1. PrCuGe (P-6m2): r²SCAN (remark: 4f moments left out) magnetic moment per atom 0.07 μB/atom